DFT results

r²SCAN ΔSCF on r²SCAN+rVV10 geometries run on β-Si3N4(0001) with 6.0 NH2 and 6.0 NH per nm², surface N atom (bonded to 2 H and Si, and to Ir of the adsorbate; 0.3 Å above the adsorbate-free surface's top heavy atom) beside the adsorbed product of the step N-H* + Ir(acac)3 → N-Ir(acac)2* + Hacac, coverage 0.67 per nm² (remark: its lab check passed, but had no case like this; the product may have lower forms) finished: binding energy E_b of the nitrogen 1s level with respect to the vacuum level of the surface without adsorbates (calibrated to one measured line) = 403.42 eV, N 1s CLS relative to the substrate component = 3.00 eV, initial-state contribution to the N 1s core-level shift relative to the substrate peak = 2.55 eV, final-state component of the N 1s CLS (referenced to the substrate line) = 0.45 eV
r²SCAN ΔSCF on r²SCAN+rVV10 geometries run on amorphous SiO2 with 4.1 Si-CH3 per nm², N atom (in a molecule with no bond to the surface; bonded to H, C and N; donating an H bond to O) of intact adsorbed 1,2,4-triazole, coverage 0.69 per nm² (remark: its lab check passed, but had no case like this; one small patch, and a learned potential made the glass) finished: binding energy E_b of the nitrogen 1s level with respect to the vacuum level of the surface without adsorbates (calibrated to one measured line) = 405.75 eV
r²SCAN ΔSCF on r²SCAN+rVV10 geometries run on adsorbate-free Ru(0001), N atom (in NH2; bonded to 2 H, and to 2 Ru of the surface) of the adsorbed product of the step NH3 → NH2* + H* (NH3 dissociates at a bond to H), coverage 0.99 per nm² (remark: the product may have lower forms) finished: binding energy E_b of the nitrogen 1s level with respect to the Fermi energy after calibration to one experimental line = 398.01 eV
HSE06 ΔSCF on r²SCAN+rVV10 geometries run on aminated m-HfO₂(001) (3.8 μ-NH₂ nm⁻², 3.8 μ-OH nm⁻²), surface N atom (bonded to 2 H and Hf, and to C of the adsorbate; 1.2 Å above the adsorbate-free surface's top heavy atom) beside intact adsorbed acetic acid, coverage 0.95 per nm² (remark: its lab check passed, but had no case like this; the surface is metastable, as it has a lower form; at best metastable, as a reacted form is lower; a bond of the surface opens) finished: binding energy E_b of the nitrogen 1s level with respect to the vacuum level of the surface without adsorbates (calibrated to one measured line) = 404.60 eV
RPBE ΔSCF on r²SCAN+rVV10 geometries run on adsorbate-free Mo(110), N atom (bonded to 2 H and N, and to Mo of the surface; one of 2 alike) of intact adsorbed N2H4, coverage 0.89 per nm² finished: binding energy E_b of the nitrogen 1s level with respect to the Fermi energy after calibration to one experimental line = 401.08 eV